Computed values

When SnAgEr [P6_3mc] is calculated with r2SCAN, the rigidity modulus is 45.9 GPa, the Young's modulus of elasticity is 116 GPa, the lateral contraction ratio ν is 0.26, the theoretical density is 9.40 g cm⁻³, the inverse volume compressibility is 79.4 GPa and the universal anisotropy is 0.19.